{"compound": "CsRbFe4As4", "space_group": "C2/m", "system": "spins ferromagnetic", "method": "DFT (PBE)", "DOS within ~0.2 eV of EF [states/eV per atom]": 0.821, "spin polarisation of the electronic states near the Fermi level [%]": -65.09, "maximum spin magnetic moment on a single atom [μ_B]": 0.885}